First-principles data

Compound	Case	Theory	Remark	Result
amorphous HfO₂ surface with an OH density of 6.7 nm⁻²	reaction O-H* + MoCl5 → O-MoCl4* + HCl at a full inhibitor layer of bis(dimethylamino)dimethylsilane (bound by SiMe2(NMe2)2 + H* → SiC4H12N* + C2H7N; 1.7 per nm²), less one molecule per cell,, 1.19 nm² periodic slab, gas held at 10 Pa	transition-state theory on rev-vdW-DF2//r2SCAN+rVV10	not checked against measurements; an unconfirmed saddle; one patch of a glass that a learned potential made; with estimated vibrations	log10(k_−1/s⁻¹) for the reverse step at 400 °C 10.2; log10 of the reactive uptake coefficient at 400 °C 0.0
amorphous SiO₂ surface with an OH density of 4.1 nm⁻²	reaction [C10H22Si]H* + RuO4 → [C10H22Si]ORuO2(OH)* at a full inhibitor layer of (dimethylamino)dimethyl(octyl)silane (bound by SiMe2(nOct)(NMe2) + H* → SiC10H23* + C2H7N; 2.8 per nm²), lateral cell area: 1.45 nm²	optB88-vdW//r2SCAN+rVV10	not checked against measurements; one patch of a glass that a learned potential made; the reference layer relaxed to a lower form; the slab has a lower form	energy of the transition state with respect to the separated reactants 0.41 eV; Ea from the adsorbed state 1.09 eV; reaction energy before product desorption, relative to the separated reactants -1.09 eV
bare (100) face of TiN	Mo(CO)6 adsorbed on a full inhibitor layer of 3-hexyne (bound by hexyne → C6H9* + ½ H2; 2.8 per nm²), lateral cell area: 1.78 nm²	rev-vdW-DF2//r2SCAN+rVV10	not checked against measurements; its electronic state is in doubt	molecular adsorption energy (negative if bound) -0.34 eV
bare tungsten(110)	reaction Hf(NMe2)4 → C8H23HfN4* + H* (by C-H scission; Hf(NMe2)4 = tetrakis(dimethylamido)hafnium) at a full inhibitor layer of aniline (bound by aniline → C6H6N* + ½ H2; 2.7 per nm²), lateral cell area: 1.48 nm²	optB88-vdW//r2SCAN+rVV10	not checked against measurements; an unconfirmed saddle; the inhibitors move aside, over an unknown barrier	energy of the transition state with respect to the separated reactants 0.13 eV; Ea from the adsorbed state 1.25 eV; shift of the transition-state energy by the inhibitor, inhibited less uninhibited surface, each at its best site 3.06 eV